Crystal & Symmetry & Functional & Remark & Result \\
\hline
indium aluminum chromium oxide (InAlCr$_{2}$O$_{6}$) & R3 & DFT-HSE06 & - & calculated energy gap 4.35 eV \\
scandium cobalt arsenide (ScCoAs$_{2}$) & P4/nmm & DFT-r2SCAN & - & ε$_{1}$ at 633 nm -7.2; dielectric loss factor ε″ at 633 nm wavelength 17 \\
At2 Sr1 & P-3m1 & r²SCAN shifted to the HSE06 gap with spin–orbit coupling & - & absorption threshold for vertical transitions at α = 1 μm⁻¹ 3.01 eV; calculated E$_{onset}$ − E$_{g}$ 0.13 eV; absorption threshold for vertical transitions at α = 10 μm⁻¹ 3.93 eV; α at 589 nm (direct transitions only) 0.00 per μm; ideal solar cell efficiency for a 0.5 μm thick absorber with direct absorption only 4.6 % \\
strontium platinum gold phosphide (Sr$_{2}$PtAuP$_{2}$) & P-6m2 & DFT-r2SCAN & - & density of states at the Fermi level 0.19 per eV per atom \\
Ti2RhIr5 & Pbam & DFT-r2SCAN & - & 450 nm reflectance 67 %; 550 nm reflectance 62 %; 633 nm reflectance 59 %; 650 nm reflectance 58 % \\
titanium ruthenium phosphide (Ti$_{3}$Ru$_{5}$P$_{4}$) & Pm & DFT-HSE06 & - & calculated energy gap 0.00 eV \\
Al1 F1 Ge1 Sr1 & P4/nmm & DFT-r2SCAN & - & 450 nm reflectance 44 %; 550 nm reflectance 35 %; 633 nm reflectance 32 %; 650 nm reflectance 32 % \\
C16 Zr$_{2}$Fe & - & DFT-r2SCAN & - & average Bader charge of Zr 0.73 e; average Bader charge of Fe -1.46 e \\
C1 Nb3 P1 & Cmcm & DFT-r2SCAN & metallic, and in good metals electrons carry most of the heat & B/G 2.02; longitudinal elastic wave velocity (v$_{l}$) 7.18 km s⁻¹; transverse speed of sound 3.92 km s⁻¹; average elastic wave velocity v$_{m}$ 4.37 km s⁻¹; Debye temperature (Θ$_{D}$) 539 K; minimum lattice thermal conductivity κ$_{min}$ 1.4 W/m-K \\
intermetallic MnPd$_{3}$ & Fm-3m & DFT-r2SCAN & - & NN Mn–Pd separation 2.70 Å; d$_{NN}$(Pd–Pd) 2.70 Å \\
Ba2Pt2GaSn3 & Cm & DFT-r2SCAN & - & NN Pt–Ga separation 2.61 Å; NN Pt–Sn separation 2.72 Å; NN Ba–Pt separation 3.40 Å; NN Ba–Ga separation 3.49 Å \\
Br1 Cl6 Rb2 Sb1 & P-1 & r²SCAN+rVV10 & - & average Bader charge of Rb 0.88 e; average Bader charge of Sb 2.29 e; average Bader charge of Br -0.70 e; average Bader charge of Cl -0.56 e \\